First-principles data

| compound | space group | method | modulus of rigidity (G) [GPa] | E [GPa] | experiment |
|---|---|---|---|---|---|
| B2 cesium chloride | - | r2SCAN+rVV10 | 13 | 32 | shear modulus = 9.91 GPa (CsCl structure, polycrystal, 298 K, Voigt-Reuss-Hill average of single-crystal constants, from single-crystal elastic constants), Young's modulus = 25 GPa |
| Al3GaCuLi3Ge8N16 | P1 | r2SCAN | 104 | 260 | - |
| Y3BiO3 | C2/m | PBEsol | 47 | 122 | - |
| Nb2S | C2/m | r2SCAN+D4 | 63 | 164 | - |
| Re3W2O2N8H5 | P1 | r2SCAN+rVV10 | 56 | 151 | - |
| Cu6CsP2 | P4/mmm | r2SCAN | 21 | 56 | - |
| SnZnRhLi | F-43m | r2SCAN | 37 | 99 | - |
| InPt2Sb | P-6m2 | r2SCAN | 46 | 125 | - |
| Al2MgTe4 | Pc | r2SCAN+rVV10 | 17 | 43 | - |
| SnIn4Mg4Te12 | C2 | r2SCAN+rVV10 | 13 | 34 | - |
| SnPbYGe | Cmcm | r2SCAN | 34 | 86 | - |
| GaMg4AgS6 | P3 | r2SCAN | 20 | 55 | - |